Computed values

magnesium nickel platinum boride Mg3Ni18Pt2B6 (space group Cm), distant dopant pair by PET-OMat-S (machine-learned potential) → E(pair) − E(isolated defects) 0.089 eV
scandium vanadium boride ScVB4 (space group Pmmm) by GGA-PBE → lattice constant a 3.051 Å, b 3.277 Å, cell parameter along the c axis 5.294 Å
ordered Cd0.4Zn0.6S (space group Cm), neutral interstitial Zn, supercell size: 30 atoms by PBEsol+D3(BJ) → calculated widest band gap in the vicinity of the Fermi level 0.786 eV, calculated energy separation between the highest filled and lowest empty states 0.786 eV
LuN (space group Fm-3m), (001) surface, 11.9 Å film by RPBE → ionisation energy 2.81 eV